Calculated properties

formula  case  functional  remark  reaction energy (to the adsorbed products, before desorption) [eV]  reaction energy (to the adsorbed product in its lowest form found) [eV]
Pt(111) at a terrace loading of 3.7 Cl/nm²  etch step *PtCl + *Cl → PtCl2(g) (the Pt is an adatom, and takes Cl from the terrace), 1.07 nm² cell  r²SCAN+rVV10  not checked against measurements; its electronic state is in doubt  -0.25  -0.49